First-principles data

formula; system; functional; remark; ⁶⁷Zn quadrupole coupling C_Q (eQV_zz/h) [MHz]; asymmetry ηQ of the quadrupole coupling tensor
amorphous InGaZnO4; "Zn atom (with a share of the trapped electrons; neighbours O at 2.02, 2.05 and 2.08 Å; nearest metal Ga at 2.50 Å; 1.48 Å from the defect) at an O vacancy (charge 0; the missing O was bonded to 1 Ga and 2 Zn; nearest metals Ga at 1.5 Å, Zn at 1.5 Å, Zn at 2.2 Å, Ga at 3.2 Å and Ga at 3.6 Å)"; HSE06 on r2SCAN geometries; "such values missed their lab check; a learned potential made the glass"; 27.1; 0.44